* PbSnO3 [R3c]: DFT (PBEsol) D_calc 9.12 g cm⁻³; vs measured: PbSnO3 (phase not stated): density 8.1 g/cm³
* matlockite-type bismuth chloride oxide: r2SCAN meta-GGA high-frequency dielectric constant 5.54
* Ca2ScSbO6 [#14]: r2SCAN meta-GGA static dielectric constant κ 18
* hydrogen sulphide (H2S) [#42]: HSE06 hybrid DFT theoretical lowest direct bandgap 4.75 eV, D_calc 0.89 g cm⁻³; vs measured: H2S (phase not stated): density 1.217 g/cm³ (78 K)
* SrLuReH6 [#216]: DD-r²SCANH with spin-orbit coupling theoretical band gap E_g 3.4 eV
* YGaTe2 [#166]: HSE06 hybrid DFT theoretical lowest direct bandgap 1.32 eV
* ThPb [#225]: time-dependent LDA position of the main maximum of −Im(1/ε) in TD-DFT 13.5 eV
* PbSnOF2 [C2/m]: HSE06 hybrid DFT theoretical lowest direct bandgap 3.05 eV
* Y3PbC [Pm-3m]: phonons alone in r²SCAN, at 300 K electron mean free path λ at 300 K (r2SCAN) 6.7 nm
* Ba3Zn2As2O2 [#166]: r²SCAN with independent particles and r²SCAN's gap, at long wavelengths independent-particle birefringence Δn in the long-wavelength limit 0.054, static refractive index in the independent-particle approximation 2.84
* alpha-quartz silicon dioxide [#154], temperature: 300: Boltzmann equation in r²SCAN avg. lattice thermal conductivity (LTC) at 300 K with the r2SCAN meta-GGA 6.18 W/m·K; vs measured: thermal conductivity 9 W/(m K) (quartz, typical rounded value)
* K3Sn2GeSb3 [#156]: r²SCAN+rVV10 maximum eigenvalue of the hole effective-mass tensor 1.08 m_0, energy separation to the next band at the valence band maximum 0.41 eV, minimum interband spacing to the next-higher band over near-edge electron states 0.92 eV, closest approach in energy of the top valence band to the next lower band around the VBM 0.24 eV, averaged effective mass of the heavier carrier type (electron or hole) 0.36 m_0, e–h directional contrast 68.9
* SrPdH2 [#123]: r2SCAN meta-GGA heat of formation -0.6 eV atom⁻¹
* ThNiSi2 [Cmcm]: r2SCAN meta-GGA fraction of incident solar radiation absorbed by a flat surface 43 %, quasi-static Q_LSPR (−ε_1/ε_2) at 633 nm 0.01, reflectivity at 633 nm 55 %
* magnesium fluorosilicate (MgSiF6) [#148]: r2SCAN meta-GGA electron large-polaron effective mass 1.076 m_0, dimensionless Fröhlich parameter α (electrons) 3.05, Fröhlich polaron binding energy for electrons 245.6 meV, Fröhlich polaron coupling constant α_h of valence-band holes 12.50, average LO phonon energy 77 meV, high-frequency dielectric constant ε_∞ used in the polaron model 1.89
* CoCuBe2 [#123]: phonons alone in r²SCAN, at 300 K electron mean free path λ at 300 K (r2SCAN) 17.3 nm